DFT results

Q: What does HISS give for the Si_2O≡Si• dangling bond with added SH, near the HfSiO₄/Si(001) interface (0.6 Å into the silicon from its lower (001) interface with HfSiO₄ (interface 2)) (remark: one site in one model; shallow levels aren't counted; a lower structure may be missing)?
A: The stable charge across the gap of Si is 0.00 e.

Q: What does TASK give for an O vacancy with added 2 Cl near the interface of SiO2 on Si(001) (model 2) (0.8 Å into the Si from interface 1) (remark: one site in one model; shallow levels aren't counted; includes a wider rearrangement of the stack)?
A: The stable charge across the gap of Si is 0.00 e.